Simulation summary

| Crystal | Case | Theory | Remark | Mean nearest-neighbour distance of tellurium [Å] | Te displacement from the substitutional site [Å] | Mean radius R_1 of the replaced atom's first coordination shell in the dopant-free host [Å] |
|---|---|---|---|---|---|---|
| Te-substituted Si3Ge (P-4m2, 6.25% of Ge atoms replaced, dopant density 7.5×10²⁰ cm⁻³) | ordered alloy phase, neutral dopant superlattice, r2SCAN cell parameters of the undoped host, -42m symmetry at the dopant | r2SCAN | not checked against measurements | 2.662 | 0.00 | 2.396 |